Simulation summary

We ran DFT-r2SCAN on the (010) surface of PbSO3 (P21/m) (5.4 Å film) and found that its IP is 6.42 eV.

We ran PBE+D3(BJ) on a two-dimensional structure of rhombohedral BiSbTe3 (No. 160) (3 layers) (remark: doubtful) and found that its IP is 4.67 eV.

When the orthorhombic InGaAlAs3(100) surface (No. 44) (8.2 Å film) is calculated with DFT (LDA), the IP is 5.10 eV.

We ran DFT-PBEsol on a film, in (0001) orientation, of MgTiO3 (about 9 Å thick) and found that its IP is 6.00 eV.

Experiment gives PbTe (Fm-3m) an ionisation energy of 5 eV (sum of gap and electron affinity). We ran DFT-r2SCAN on the B1 PbTe(001) surface (16.1 Å film) and found that its IP is 4.76 eV.

When the (010) surface of InGa4AlN6 (Cm) (14.7 Å film) is calculated with DFT-r2SCAN, the IP is 6.20 eV.

When a two-dimensional structure of monoclinic Hf2ZrS4Te2 (No. 12) (2 layers) is calculated with HSE06@PBE, the IP is 5.90 eV.

When the rhombohedral LiYNCl(11-20) surface (No. 160) (3.5 Å film) is calculated with HSE06@PBE, the IP is 4.36 eV.

We ran DFT-PBEsol on a (11-20) film of GaAlN2 (about 8 Å thick, with B for the outermost Ga) and found that its IP is 5.37 eV.

When the orthorhombic ordered Mg0.5Zn0.5O(010) surface (No. 26) (11.2 Å film) is calculated with revPBE+D3(BJ), the IP is 5.03 eV.

When the monoclinic NaOH(010) surface (No. 11) (10.1 Å film) is calculated with DFT-PBEsol, the IP is 4.08 eV.

When the orthorhombic AgBiS(010) surface (No. 62) (4.4 Å film) is calculated with DFT-PBEsol, the IP is 5.10 eV.

We ran DFT-r2SCAN on a sheet of TiSn2S6 (C2/m) (2 layers) and found that its IP is 6.73 eV.

When the monoclinic BaSrF2I2(010) surface (No. 11) (4.6 Å film) is calculated with DFT-PBEsol, the IP is 6.33 eV.

When the rhombohedral NaTaO3(11-20) surface (No. 161) (5.5 Å film) is calculated with rev-vdW-DF2, the IP is 5.96 eV.

Experimentally, TiO2 (phase not stated) has an ionisation energy of 7.3 eV. We ran DFT-HSE06 on the brookite TiO2(010) surface (No. 61) (13.8 Å film) and found that its IP is 8.82 eV.

We ran DFT-PBEsol on the monoclinic ordered Sc0.75Al0.25N(010) surface (No. 12) (4.6 Å film) and found that its IP is 3.63 eV.

When a sheet of epsilon-InSe (P-6m2) (3 layers) is calculated with PBEsol+D3(BJ), the IP is 5.33 eV.

We ran optB86b-vdW on a two-dimensional structure of ordered AlTe0.5Se0.5 (remark: doubtful) and found that its IP is 5.49 eV.

When the (11-20) surface of LiCuS (P63/mmc) (3.9 Å film) is calculated with B3LYP, the IP is 5.17 eV.

We ran DFT-PBEsol on the monoclinic TaNO(001) surface (No. 12) (12.8 Å film) and found that its IP is 6.09 eV.

We ran HSE06@PBE on the trigonal Al3P2As(11-20) surface (No. 156) (5.9 Å film) and found that its IP is 5.94 eV.

We ran r2SCAN+D3(BJ) on a sheet of Ge3Si3P4As2 (Cm) (2 layers) (remark: doubtful) and found that its IP is 5.17 eV.

We ran DFT-r2SCAN on the (0001) surface of 4H-Ge (P63/mmc) (20.0 Å film, hydrogen-capped) and found that its IP is 4.36 eV.

When the rhombohedral Ge5SSe2Te2(11-20) surface (No. 160) (6.0 Å film) is calculated with WC, the IP is 4.98 eV.

When the monoclinic HgZn5Te6(010) surface (No. 8) (19.5 Å film) is calculated with PBEsol+D3, the IP is 5.12 eV.

We ran PBE0@PBE on the (010) surface of LiGaS2 (Pna21) (7.9 Å film) and found that its IP is 7.51 eV.

We ran DFT-PBEsol on a film, in (11-20) orientation, of ordered Ga0.5Al0.5As (about 8 Å thick ({110} on the underlying cubic axes)) and found that its IP is 5.21 eV.

When the (010) surface of In3PAsSb (Cm) (6.5 Å film) is calculated with DFT-r2SCAN, the IP is 5.10 eV.

We ran DFT-PBE on the (010) surface of YSc2N3 (Immm) (6.9 Å film) and found that its IP is 3.30 eV.

As measured, SiO2 (amorphous) has an ionisation energy of 9.4 eV. We ran DFT-r2SCAN on the beta-cristobalite SiO2(110) surface (No. 122) (5.3 Å film) and found that its IP is 7.77 eV.

When a two-dimensional structure of monoclinic HfSn2S4Se2 (No. 8) (1 layer) is calculated with optB88-vdW (remark: doubtful), the IP is 6.65 eV.